Q: What does r2SCAN on HSE06 geometries give for a fluorine interstitial defect next to a substitutional tin dopant in Si (charge 0, spin 1/2, about Cs symmetry, nucleus: Si with 4 Si at 2.36 Å, 4.45 Å from the atom with the most spin, mean of 3 alike) (remark: this charge is never the stable one; probably depends on the cell's size)?
A: The spin density integrated over the atom's Voronoi cell is 0.005 electrons.

Q: What does r2SCAN on HSE06 geometries give for interstitial O in 4H-SiC (space group P63mc) (4H polytype, charge +1, spin 1/2, about Cs symmetry, nucleus: C with 1 O at 1.39 Å and 2 Si at 1.81 Å, with the most spin)?
A: The spin density integrated over the atom's Voronoi cell is 0.698 electrons.